Simulation summary

Q: What does PET-MAD, anharmonic (SCPH), on a structure that the potential relaxed and DFT didn't give for Li2PbGeS4 in I-42m (temperature: 300)?
A: The anharmonicity measure σ^A at 300 K without zero-point motion (SCPH, machine-learned potential) is 0.28.

Task: estimate the r²SCAN+rVV10 result for RuAsSe in P21/c.
Answer: net magnetization 0.00 μB/atom